Ba5Nb4O15 (P-3m1) was studied in derived from the RPA on formation and cohesion (on r2SCAN's orbitals), where its RPA formation energy per O atom equals -5.06 eV.
NiS3O9 (Cc) was studied in r2SCAN+U, where its shear modulus equals 15 GPa and its tensile modulus equals 39 GPa.
Within r2SCAN+rVV10, the (10-1) facet of YSb3Se6 (P2_1/m) is found to have a specific surface energy of 0.26 J/m2.
Within r²SCAN, NaInO2 (R-3m) is found to have a net magnetization of 0.00 Bohr magnetons per atom.